AuOF [R-3] by r2SCAN → electron Fröhlich coupling constant 1.18, stabilisation energy of the electron polaron 51 meV, e⁻ polaron eff. mass 2.2 m₀, hole Fröhlich coupling constant 1.89, binding energy of the hole polaron 82 meV, polaron-renormalised hole mass 6.6 m₀
Ca2N2F [C2/c], electrons by r²SCAN+SOC (remark: The undoped crystal's own electrons and holes change the coefficient by 10 μV/K or more up to 10²¹ per cm³ at 300 K, up to 10²¹ at 600 K and up to 10²¹ at 900 K, and the second set's often at heavier doping and lower temperature too. Those values, of which some even have their sign reversed, hang on the overlap, and on giving electrons and holes the same relaxation time. r2SCAN can close a real gap. HSE06 gives these bands no gap) → Seebeck coefficient α for a doping density of 1e+18/cm³ at 300 K -1 μV/K, Seebeck coefficient α for a doping density of 1e+19/cm³ at 300 K -1 μV/K, Seebeck coefficient α for a doping density of 1e+20/cm³ at 300 K 0 μV/K, Seebeck coefficient α for a doping density of 1e+21/cm³ at 300 K 1 μV/K